r²SCAN predicts that Pb<sub>4</sub>Cd<sub>3</sub>TeS<sub>2</sub>Se<sub>4</sub> (#8) (remark: doubtful: the cell and its end members may not have kept one structure) has an energy of mixing from Pb4Cd3S3Se4 and Pb4Cd3Te3Se4 in the Cm structure of 0.250 meV/atom. r²SCAN gives the (11-20) surface plane of KZnP (#187) (thickness t = 6.0 Å) a surface energy of 0.6 J/m2. HSE gives a sheet of gamma-PdCl2 (P21/c) (1 layer) an electron affinity of 5.2 eV. r²SCAN gives the (10-11) surface of Zr5C4 (R-3m) (11.5 Å film) a work function of 3.3 eV. r²SCAN gives Br substituting for S (5-fold site) in Mn2SnS4 (Cmmm) (1 in 16) a lattice constant a of 7.467 Å, a lattice constant b of 10.37 Å, a lattice constant c of 3.685 Å, a mean distance from the doped site to its 5 nearest neighbours of 2.837 Å and a change in volume per atom of 1.406 %. r²SCAN predicts that a neutral Si interstitial in Ti3SiO8 (Pm) (24-atom cell) has a theoretical widest gap near the Fermi level of 1.799 eV and a theoretical gap between filled and empty levels of 0.634 eV. HSE predicts that the (010) surface plane of La<sub>2</sub>OS<sub>2</sub> (#36) (thickness t = 7.6 Å) has a mean distance to the nearest neighbour of 2.535 Å, a distance between the film's outermost nuclei of 6.098 Å and a shortest distance between two atoms of 2.220 Å. r²SCAN gives the (010) surface plane of Cs<sub>2</sub>PdSb<sub>2</sub> (#63) (thickness t = 7.5 Å) a theoretical band gap of 1.1 eV. HSE gives the (110) surface plane of Y<sub>3</sub>Cu<sub>4</sub>Zn<sub>2</sub> (#12) (thickness t = 15.5 Å) (remark: doubtful: it includes the strain energy of another functional's geometry) a surface energy of 1.2 J/m2. GGA-PBEsol gives Ba<sub>4</sub>IrCuZn<sub>2</sub> (#187) an energy of formation of -0.2 eV/atom. r2SCAN+SOC predicts that As replacing Ti in cubic titanium carbide (substituted fraction x = 1/16) has a density of states within about 0.4 eV of the Fermi level of 0.196 states/eV per atom. GGA-PBEsol predicts that Tl<sub>5</sub>In<sub>3</sub>Te<sub>4</sub> (#156) has an energy of formation of -0.2 eV/atom. GGA-PBEsol gives RuCo<sub>4</sub>Cu<sub>9</sub> (#187) an energy of formation of 0.2 eV/atom. r2SCAN+D3(BJ)+SOC predicts that Sr<sub>2</sub>Mo<sub>12</sub>PS<sub>15</sub> (#146) has a density of states within about 0.4 eV of the Fermi level of 0.473 states/eV per atom. r²SCAN gives O replacing N (next to 2 Hf and 4 Nb) in HfNb<sub>4</sub>N<sub>5</sub> (#87) (substituted fraction x = 1/20) a density of states within about 0.4 eV of the Fermi level of 0.312 states/eV per atom. MGGAC gives Sc<sub>5</sub>SiTe<sub>4</sub> (#87) a density of states within about 0.4 eV of the Fermi level of 0.510 states/eV per atom. DFT-LDA gives the (10-10) surface plane of MgSc<sub>2</sub>N (#194) (thickness t = 8.3 Å) a work function of 3.1 eV. r²SCAN predicts that Co substituting for Ga in hexagonal InGaO3 (P63/mmc) (1 in 8) has a theoretical widest gap near the Fermi level of 0.658 eV and a theoretical gap between filled and empty levels of 0.000 eV. As measured, undoped InGaO3 (β-Ga2O3 type, C2/m) has a band gap of 3.3 eV (approximate). r²SCAN gives the (010) surface plane of KNa<sub>2</sub>P (#59) (thickness t = 6.4 Å) a surface energy of 0.3 J/m2. GGA-PBEsol gives the (110) surface plane of RuH (ruthenium monohydride) (#225) (thickness t = 5.6 Å) a work function of 4.5 eV. GGA-PBEsol gives the (010) surface plane of Sr<sub>2</sub>Zn<sub>3</sub>O<sub>5</sub> (#71) (thickness t = 4.2 Å) a theoretical band gap of 1.9 eV. HISS gives Ti replacing Hf (site 1 of 2) in Hf<sub>2</sub>InC (hafnium indium carbide) (#160) (substituted fraction x = 1/14) a density of states within about 0.4 eV of the Fermi level of 0.211 states/eV per atom. HSE predicts that the (11-20) surface plane of PtAg<sub>2</sub>Cu<sub>4</sub> (#160) (thickness t = 5.4 Å) (remark: doubtful: it includes the strain energy of another functional's geometry) has a surface energy of 1.3 J/m2. HSE predicts that the (10-10) surface plane of Mg<sub>3</sub>RhAl<sub>3</sub>Si<sub>2</sub> (#189) (thickness t = 5.8 Å) (remark: doubtful: it includes the strain energy of another functional's geometry) has a surface energy of 1.1 J/m2.